With DFT (PBEsol), we obtain for BiSc2S in Pmmn, #59 an electronic density of states near the Fermi level (within about 0.4 eV) of 0.571 states/eV per atom.
Calculations on Fe3PtNi4 in I4/mmm with LDA (VWN) yield an electronic density of states near the Fermi level (within about 0.4 eV) of 0.932 states/eV per atom, a spin polarisation near the Fermi level of -54.61 % and a maximum spin magnetic moment on a single atom of 2.786 μB.
With HSE06 hybrid DFT, we obtain for the (11-20) face of AlGa3N2P2 in R3m, #160 (3.5 Å thick film) a calculated band-gap energy of 3.40 eV.
With DFT-LDA, we obtain for AlGaIn3AsSb4 in Pm, #6 (remark: doubtful: it includes the strain energy of another functional's geometry) an energy relative to the composition-weighted average of In4AlAsSb4 and Ga4AlAsSb4 in their R3m forms of 14.32 meV per atom.
Calculations on a neutral missing Se atom (v_Se) (site 2 of 2) in Ge7S2Se2Te3 in Cm, #8 (56 atoms/cell) with r2SCAN meta-GGA yield an avg. 1NN radial relaxation around the defect (+ outward, − inward) of -0.091 Å and a largest displacement of a host atom of 0.258 Å.
With HISS, we obtain for the (110) surface of Sn5SSe4 in I4/mmm (11.8 Å film) a calculated E_g (direct) of 1.242 eV.
Calculations on the (110) face of RhSc3 in Pnma, #62 (7.8 Å thick film) with DFT (PBEsol) yield a surface energy σ of 1.47 J/m2.
Calculations on Al3GaInP5 in R3m, #160 with LAK (remark: doubtful: it includes the strain energy of another functional's geometry) yield a formation enthalpy of -0.64 eV per atom.
Calculations on AlPSSe3 in P1, #1 with DD-r2SCANH yield a calculated largest gap near E_F of 3.095 eV and a calculated energy of the lowest unoccupied state relative to the highest occupied state of 3.095 eV.
With vdW-DF-C09, we obtain for RhPd4Pt4 in Cm an electronic density of states near the Fermi level (within about 0.4 eV) of 1.673 states/eV per atom.
Calculations on neutral H in an interstitial position (H_i) in SnHfS2Te2 in P-3m1, #164 (relative to the pure elements, supercell of 24 atoms) with rVV10 yield a ΔE_f of 0.52 eV.
Calculations on a neutral Si-on-C antisite in SnSi4CGe4 in I-4m2 (50-atom cell, from the pure elements) with vdW-DF2 (remark: doubtful: it includes the strain energy of another functional's geometry) yield a ΔE_f of -1.64 eV.
Calculations on the (001) face of SnPd6Mg5 in P2/m, #10 (6.6 Å thick film) with DFT (PBEsol) yield a WF of 4.22 eV.
Calculations on the (11-20) face of ZnCaPH in R-3m, #166 (8.0 Å thick film) with DFT-LDA (remark: doubtful: it includes the strain energy of another functional's geometry) yield a surface energy σ of 0.99 J/m2.
With SevenNet-0 (machine-learned potential), we obtain for Hf2CN4 in P-3m1 a cell volume per atom of 12.3 Å³ per atom.
Calculations on ZnPtBa in P-6m2, #187 with r2SCAN meta-GGA yield a calculated band-gap energy of 0.00 eV.
Calculations on NbZrHf2S8 in P3m1, #156 with PBEsol+DMFT yield a largest persistent d-electron local moment in the paramagnet of 0.271 μB and a largest instantaneous d-shell magnetic moment of 1.692 μB.
Calculations on Pt substituting for Ru (5-fold site) in LaRu2Sb2 in Cmme (1 in 12) with DFT (PBEsol) yield an electronic density of states near the Fermi level (within about 0.4 eV) of 0.598 states/eV per atom.
With r2SCAN meta-GGA, we obtain for Au substituting for Ni in Rh3NiZn4 in P4/mmm (1 in 4) an electronic density of states near the Fermi level (within about 0.4 eV) of 0.507 states/eV per atom.
Calculations on a neutral Ge-on-Pd antisite defect (Ge_Pd) in Pd3Sr2Ge in R-3m, #166 (relative to the pure elements, supercell of 24 atoms) with DFT (PBEsol) yield a ΔE_f of 0.52 eV.
With r2SCAN+D3(BJ)-ATM, we obtain for the (100) surface of SrInN in P4/nmm (7.7 Å film) (remark: doubtful) an electronic density of states near the Fermi level (within about 0.2 eV) of 0.186 states/eV per atom.
With DFT (PBEsol), we obtain for the (10-10) face of Al3PtY3Ge2 in P-62m, #189 (12.0 Å thick film) a WF of 3.06 eV.
Calculations on the (100) surface of MgCd4Se5 in I-4 (19.1 Å film) with BEEF-vdW yield a CBM depth below vacuum of 5.19 eV.
With BEEF-vdW, we obtain for P substituting for S in Cs2TaSI5 in I4mm (1 in 4) a calculated largest gap near E_F of 0.714 eV and a calculated energy of the lowest unoccupied state relative to the highest occupied state of 0.000 eV.
With r2SCAN+SOC, we obtain for a neutral missing Hf atom (v_Hf) (site 3 of 4) in TiHf3C2N2 in C2/m, #12 (48 atoms/cell) an electronic density of states near the Fermi level (within about 0.4 eV) of 0.226 states/eV per atom.
Calculations on Ca2Au2Cu in Immm with TM (remark: doubtful: it includes the strain energy of another functional's geometry) yield a formation enthalpy of -0.42 eV per atom.
With HSE06 hybrid DFT, we obtain for MgAs2P2 in P21/c, #14 a formation enthalpy of -0.31 eV per atom.
Calculations on substitutional Cu on the Sb site (Cu_Sb) (next to 3 Se and 3 Te) in Sb2Se2Te in R3m, #160 (on 1 of 14 sublattice sites) with HSE06 hybrid DFT (remark: doubtful: it includes the strain energy of another functional's geometry) yield a substitutional energy of 0.89 eV.
With HSE06 hybrid DFT, we obtain for the (010) face of CdPb2SeTe2 in Imm2, #44 (6.2 Å thick film) a CBM depth below vacuum of 3.63 eV.
Calculations on the (110) face of W2VTa3 in P4/mmm, #123 (4.5 Å thick film) with DFT (PBEsol) yield a WF of 4.66 eV.
With SevenNet-0 (machine-learned potential), we obtain for Ga4Pt6CaSr in P6/mmm, #191 an incompressibility of 139 GPa.
With DFT (PBEsol), we obtain for the (10-10) face of InGeO3 in P-31m, #162 (13.9 Å thick film) a CBM depth below vacuum of 4.44 eV.